Simulation summary

Compound; Symmetry; Case; Functional; Remark; Result
zirconium nitride (ZrN); Fm-3m; migration of the bromine interstitial, at rest Br takes a site of N and pushes that atom out, under 1 bar each of HBr and H2, as if the solution stayed dilute and no compound formed; r2SCAN+rVV10 + harmonic transition-state theory on rescaled r2SCAN geometries and vibrations; "not checked against measurements; the small cell strains the interstitial, raising its energy; the small cell strains the saddle, raising its energy"; "common logarithm of the permeability coefficient in atoms per metre per second at 100 °C -148.1; common logarithm of the permeability coefficient in atoms per metre per second at 400 °C -74.6; common logarithm of the permeability coefficient in atoms per metre per second at 800 °C -40.5"
NbN; P-6m2; O migration by the interstitial mechanism, in the fastest direction, along [001], under 1 bar each of H2O and H2, as if the solution stayed dilute and no compound formed; r2SCAN + harmonic transition-state theory; "not checked against measurements; a lower path may have been missed"; "common logarithm of the permeability coefficient in atoms per metre per second at 100 °C -59.5; common logarithm of the permeability coefficient in atoms per metre per second at 400 °C -24.0; common logarithm of the permeability coefficient in atoms per metre per second at 800 °C -7.3"
zirconium disilicide (ZrSi2); Cmcm; migration of the oxygen interstitial, in the fastest direction, along [100], under 1 bar of O2, as if the solution stayed dilute and no compound formed; r2SCAN + harmonic transition-state theory; "not checked against measurements; an unconverged hop may be higher; beyond the dilute limit, so only a formal value"; "common logarithm of the permeability coefficient in atoms per metre per second at 100 °C 26.6; common logarithm of the permeability coefficient in atoms per metre per second at 400 °C 22.6; common logarithm of the permeability coefficient in atoms per metre per second at 800 °C 20.9"
vanadium aluminum carbide (V2AlC); P6_3/mmc; migration of the oxygen interstitial, in the fastest direction, within the (001) plane, under 1 bar of O2, as if the solution stayed dilute and no compound formed; r2SCAN + harmonic transition-state theory; "not checked against measurements; one saddle of the network is mostly a move of host atoms, with an assumed prefactor; beyond the dilute limit, so only a formal value"; "common logarithm of the permeability coefficient in atoms per metre per second at 100 °C 33.4; common logarithm of the permeability coefficient in atoms per metre per second at 400 °C 26.3; common logarithm of the permeability coefficient in atoms per metre per second at 800 °C 23.1"
zirconium diboride (ZrB2); P6/mmm; migration of the oxygen interstitial, in the fastest direction, within the (001) plane, under 1 bar each of H2O and H2, as if the solution stayed dilute and no compound formed; RPBE + harmonic transition-state theory on rescaled r2SCAN geometries and vibrations; not checked against measurements; "common logarithm of the permeability coefficient in atoms per metre per second at 100 °C -47.7; common logarithm of the permeability coefficient in atoms per metre per second at 400 °C -17.6; common logarithm of the permeability coefficient in atoms per metre per second at 800 °C -3.4"
tungsten carbide (WC); P-6m2; migration of the boron interstitial, on the way B takes a site of C and pushes that atom out, in the fastest direction, within the (001) plane, under 1 bar each of B2H6 and H2, as if the solution stayed dilute and no compound formed; r2SCAN + harmonic transition-state theory; "not checked against measurements; a lower path may have been missed"; common logarithm of the permeability coefficient in atoms per metre per second at 100 °C -43.9
platinum dialuminide (PtAl2); Fm-3m; migration of the boron interstitial, at rest B takes a site of Pt and pushes that atom out, under 1 bar each of B2H6 and H2, as if the solution stayed dilute and no compound formed; PBEsol + harmonic transition-state theory on rescaled r2SCAN geometries and vibrations; "not checked against measurements; the lowest interstitial has a host atom off its site, which may take a high barrier to reach; in the undisturbed crystal it would dissolve less, bind to vacancies much more strongly and perhaps move faster; reaching this path from the most stable site may cost more; beyond the dilute limit, so only a formal value"; common logarithm of the permeability coefficient in atoms per metre per second at 800 °C 15.7
purple plague (AuAl2); Fm-3m; migration of the helium interstitial, on the way He takes a site of Al and pushes that atom out, under 1 bar of He, as if the solution stayed dilute and no compound formed; RPBE + harmonic transition-state theory on rescaled r2SCAN geometries and vibrations; not checked against measurements; "common logarithm of the permeability coefficient in atoms per metre per second at 100 °C -28.4; common logarithm of the permeability coefficient in atoms per metre per second at 400 °C -8.3; common logarithm of the permeability coefficient in atoms per metre per second at 800 °C 1.1"